Simulation summary

According to optPBE-vdW, hexagonal Ti$_{2}$Zn (P-62m) has an electronic density of states near the Fermi level (within about 0.2 eV) of 1.459 states/eV per atom.
According to PBEsol+SOC, orthorhombic Co$_{3}$P$_{4}$RuY$_{2}$ (C222) has an electronic density of states near the Fermi level (within about 0.4 eV) of 0.592 states/eV per atom, a largest single-site spin moment (m$_{max}$) of 0.620 Bohr magnetons and a highest atom-resolved orbital moment m$_{L}$ in absolute value of 0.035 Bohr magnetons.
According to GGA-PBEsol, tetragonal AgHfLiZr (P4mm) has a calculated bandgap energy of 0.0 eV.
At the r²SCAN level, tetragonal HgPtTi (P4/nmm) (+3.6% shear deformation between [100] and [001]) shows an electronic density of states near the Fermi level (within about 0.2 eV) of 0.779 states/eV per atom, a strain energy per atom of 2.182 meV/atom and a τ of 1.162 GPa.